Cs<sub>2</sub>Pd<sub>2</sub>PtSe<sub>4</sub> in #69, (010) in-plane biaxial strain of -0.75%
functional: MACE-MPA-0 (machine-learned potential)
volume: 30.3 Å^3/atom

BaRhSi<sub>3</sub> in #107
functional: DFT-PBEsol
elastic stiffness c33: 167.6 GPa
elastic stiffness c44: 62.31 GPa
directionally averaged bare plasma frequency: 4.169 eV
intraband plasma energy for polarisation parallel to the basal plane: 4.050 eV
unscreened plasma frequency along c: 4.397 eV
direction-averaged resistivity scaling figure of merit (ρ<sub>0λ</sub>): 18.08 10⁻¹⁶ Ω m²

MgNbN2 in R-3m
functional: hybrid DFT (HSE06)
near-Fermi-level density of states (DOS, window half-width ≈ 0.4 eV): 0.264 states/eV per atom

SrTiF<sub>6</sub> in #225, same cell size and shape as SrGeF<sub>6</sub>
functional: hybrid DFT (HSE06)
calculated band gap E<sub>g</sub>: 7.30 eV